Computed values

HSE06 run on Ge3MoZr4 in I4/mcm, no. 140 finished: N(E) within ~0.4 eV of EF = 0.397 states/eV per atom
LDA+SOC run on CrGa2O8Te in Cmmm, no. 65, +1.2% biaxial strain in the (001) plane finished: N(E) within ~0.4 eV of EF = 0.207 states/eV per atom, maximum spin magnetic moment on a single atom = 1.941 μ_B, magnitude of the largest atomic orbital magnetic moment = 0.022 μ_B
r²SCAN run on Bi6CaSr in Cmmm, no. 65, P4/mmm order finished: N(E) within ~0.4 eV of EF = 0.481 states/eV per atom
LDA run on Cu4GeSnTe6 in Cm, no. 8, +0.5% uniaxial strain along [010] finished: N(E) within ~0.4 eV of EF = 0.234 states/eV per atom
optB86b-vdW run on CSi2Sn9 in P3m1, no. 156, -1.6% uniaxial strain along [1-100] finished: N(E) within ~0.4 eV of EF = 0.224 states/eV per atom
HSE06 run on Ag5Pt5Sn2 in Pmmm, no. 47 finished: N(E) within ~0.4 eV of EF = 0.321 states/eV per atom
HSE06 run on O10Os9 in P-1, no. 2 finished: N(E) within ~0.4 eV of EF = 0.384 states/eV per atom
vdW-DF run on orthorhombic CuLa2O4, +1.5% uniaxial strain along [010] finished: N(E) within ~0.4 eV of EF = 0.147 states/eV per atom
HSE06 run on AgCdMgSc3 in I4/mmm, no. 139, -2% biaxial strain in the (110) plane finished: N(E) within ~0.4 eV of EF = 0.591 states/eV per atom, strain energy per atom = 5.804 meV per atom, average in-plane normal stress (+ tensile, − compressive) = -1.928 GPa
WC run on NbPdSi in Pnma, no. 62, +2% uniaxial strain along [100] finished: N(E) within ~0.4 eV of EF = 0.560 states/eV per atom
r²SCAN run on AlCaGa in P6_3/mmc, no. 194, on the lattice of CaGaSn finished: N(E) within ~0.4 eV of EF = 0.446 states/eV per atom
r²SCAN run on Al4As3Ga2N3 in Cm, no. 8, +2% uniaxial strain along [010] finished: N(E) within ~0.4 eV of EF = 0.065 states/eV per atom, strain energy per atom = 2.457 meV per atom, uniaxial stress (+ tensile, − compressive) = 2.553 GPa